CoCu2Sn (P4mm)
functional: r²SCAN
net magnetic moment μ: 0.26 μ_B/atom